When La2Ni2I (P-6m2) (-1.5% biaxial strain in the (11-20) plane) is calculated with GGA-PBEsol, the volume is 24.6 Å^3/atom.